r2SCAN with semicore states gives an In atom (bonded to 5 O at 2.10 to 2.20 Å) in amorphous InGaZnO4 (cooled at 270 K/ps) (defect-free, quenched sample 1) (remark: such values missed their lab check, which had only other elements; a learned potential made the glass) a ¹¹⁵In quadrupolar coupling constant C_Q of 255 MHz.